{"formula": "Zr3IrRhAuZn3", "sg": "P3", "case": "Al substituting for Zn, 1 in 9", "xc": "GGA-PBEsol", "substitution energy [eV]": -0.58}
{"formula": "tetragonal Sn3Al2Zn3N8", "sg": "P-4", "case": "Al-site Ga (site 2 of 2), substitution level 1/4", "xc": "HSE", "calculated maximum gap around the Fermi energy [eV]": 1.686, "calculated HOMO-LUMO energy gap ΔE_HL [eV]": 1.686}
{"formula": "tetragonal zircon BVO", "case": "Bi-site Ag, substitution level 1/8", "xc": "HSE", "calculated maximum gap around the Fermi energy [eV]": 2.497, "calculated HOMO-LUMO energy gap ΔE_HL [eV]": 1.237}
{"formula": "monoclinic InMg7", "sg": "C2/m", "case": "neutral In interstitial, 32-atom supercell", "xc": "r²SCAN", "largest atomic shift in the host crystal [angstrom]": 1.079}
{"formula": "monoclinic Zr4AsS5", "sg": "C2/m", "xc": "r2SCAN+D3(BJ)-ATM", "D(E) averaged from about 0.4 eV below to about 0.4 eV above E_F [states/eV per atom]": 0.416}
{"formula": "monoclinic HfSn2F8", "sg": "C2/m", "xc": "rVV10", "ΔE_f [eV atom⁻¹]": -3.08}
{"formula": "phi-In2Ag(100) surface", "sg": "I4/mcm", "case": "d_slab = 6.8 Å", "xc": "GGA-PBEsol", "calculated bandgap energy [eV]": 0.00, "expt.": "bulk In2Ag (C16, I4/mcm): band gap = 0 eV (a metal, no gap)"}
{"formula": "orthorhombic ZnAu5Pd2", "sg": "Pbam", "case": "Au-site Ga (site 3 of 3), substitution level 1/20", "xc": "GGA-PBEsol", "D(E) averaged from about 0.4 eV below to about 0.4 eV above E_F [states/eV per atom]": 0.259}
{"formula": "Rb2AgNbS4", "sg": "Fddd", "case": "(010) surface, 6.8 Å film", "xc": "rev-vdW-DF2", "ionisation energy [eV]": 4.90}
{"formula": "Y2H2BrI3", "sg": "P3m1", "case": "neutral H vacancy (site 1 of 2), 32-atom cell, from the pure elements", "xc": "r2SCAN-L", "remark": "doubtful: it includes the strain energy of another functional's geometry", "E_form [eV]": 1.03}
{"formula": "NbPd5Ag2", "sg": "I4/mmm", "case": "In substituting for Pd (next to 4 Ag, 2 Nb and 6 Pd), 1 in 20", "xc": "HSEsol", "D(E) averaged from about 0.4 eV below to about 0.4 eV above E_F [states/eV per atom]": 0.353}
{"formula": "rhombohedral Rh4FeSi2", "sg": "R-3m", "xc": "GGA-PBEsol", "elastic stiffness constant C13 [GPa]": 172.8, "elastic stiffness constant C33 [GPa]": 336.1, "elastic stiffness constant C44 [GPa]": 97.31, "maximum site-projected spin moment [Bohr magnetons]": 3.077, "Hill-averaged Poisson ratio": 0.323, "longitudinal sound velocity v_l (polycrystalline) [km/s]": 6.195}
{"formula": "HfZrTi3N5", "sg": "I4mm", "xc": "HSE", "D(E) averaged from about 0.4 eV below to about 0.4 eV above E_F [states/eV per atom]": 0.324}
{"formula": "trigonal Ga6Ti10N", "sg": "P-31m", "case": "Ti-site Sn (site 1 of 3), substitution level 1/20", "xc": "optB88-vdW", "D(E) averaged from about 0.4 eV below to about 0.4 eV above E_F [states/eV per atom]": 0.917}
{"formula": "trigonal Cr2MnO8", "sg": "P-3", "xc": "LDA", "net spin moment [μ_B/atom]": 0.27}
{"formula": "monoclinic Nb4Ti2N3", "sg": "Cm", "case": "Nb-site Sb (site 3 of 3), substitution level 1/12", "xc": "GGA-PBEsol", "D(E) averaged from about 0.4 eV below to about 0.4 eV above E_F [states/eV per atom]": 0.470}
{"formula": "monoclinic Ga4In2As5Sb", "sg": "C2", "xc": "r²SCAN", "lattice parameter along the a axis [angstrom]": 17.59, "b-axis length [angstrom]": 5.909, "cell length c [angstrom]": 5.895}
{"formula": "orthorhombic ordered Ta0.6Nb0.4C(001) surface", "sg": "Immm", "case": "d_slab = 15.7 Å", "xc": "r²SCAN", "surface formation energy [J m-2]": 3.57}
{"formula": "Ba3Be3As2PH3", "sg": "R3", "xc": "HSE", "Voigt–Reuss–Hill shear modulus [GPa]": 45.00, "modulus of elasticity (Hill average) [GPa]": 107.6, "ΔH_mix relative to BaBePH (P3m1) and BaBeAsH (P3m1) [meV atom⁻¹]": -0.118, "Hill-averaged Poisson ratio": 0.196, "longitudinal sound velocity v_l (polycrystalline) [km/s]": 4.967, "polycrystalline transverse sound velocity [km/s]": 3.055}
{"formula": "GeS2O8", "sg": "C2/m", "case": "Cl substituting for O (site 3 of 3), 1 in 24", "xc": "HSE06+D3(BJ)", "substitution energy [eV]": 2.89}
{"formula": "trigonal Sr7Ba2", "sg": "P-31m", "case": "neutral vacancy on the Ba sublattice, 27-atom supercell", "xc": "rev-vdW-DF2", "remark": "doubtful: the moment doesn't fit the electron count, so bands are partly filled on this k-mesh", "calculated HOMO-LUMO energy gap ΔE_HL [eV]": 0.000}
{"formula": "tetragonal RhOsBaP2", "sg": "I-4m2", "xc": "GGA-PBEsol", "volume per atom [Å3/atom]": 19.4}
{"formula": "V5Ru6Zn", "sg": "Cmmm", "case": "(010) surface, 18.9 Å film", "xc": "GGA-PBEsol", "work function φ [eV]": 4.93}
{"formula": "rhombohedral Al4CuNi2(11-20) surface", "sg": "R-3m", "case": "d_slab = 10.1 Å", "xc": "HISS", "D(E) averaged from about 0.2 eV below to about 0.2 eV above E_F [states/eV per atom]": 0.272}
{"formula": "orthorhombic Al6P2As3Sb", "sg": "Pmm2", "case": "neutral As antisite on the Al site (site 4 of 6), pure-element reservoirs, 24-atom supercell", "xc": "SevenNet-0 (machine-learned potential)", "E_form [eV]": 1.65}
{"formula": "BaAgSF", "sg": "P4/nmm", "case": "(100) surface, 8.4 Å film", "xc": "AM05", "remark": "doubtful: it includes the strain energy of another functional's geometry", "surface formation energy [J m-2]": 0.62}
{"formula": "CaPtGa2", "sg": "Cmcm", "case": "(001) surface, 10.4 Å film", "xc": "GGA-PBEsol", "calculated bandgap energy [eV]": 0.00}
{"formula": "SrCd6Zn2Ag2", "sg": "Amm2", "xc": "r²SCAN", "bulk elastic modulus [GPa]": 59}
{"formula": "CoB", "sg": "Pnma", "case": "(110) surface, 6.5 Å film", "xc": "r²SCAN", "E_vac − E_CBM [eV]": 5.15}
{"formula": "orthorhombic Ti5GeSi2", "sg": "Ama2", "case": "neutral vacancy on the Ge sublattice, pure-element reservoirs, 32-atom supercell", "xc": "PET-OMat-S (machine-learned potential)", "E_form [eV]": 3.57}
{"formula": "trigonal PtLaMg", "sg": "P31m", "case": "neutral vacancy on the Mg sublattice, 27-atom supercell", "xc": "rev-vdW-DF2", "D(E) averaged from about 0.4 eV below to about 0.4 eV above E_F [states/eV per atom]": 0.693}
{"formula": "monoclinic Ge11Si", "sg": "Pm", "case": "neutral vacancy on the Si sublattice, Si-rich case, periodic cell with 48 atoms", "xc": "r²SCAN", "remark": "doubtful", "E_form [eV]": 2.85}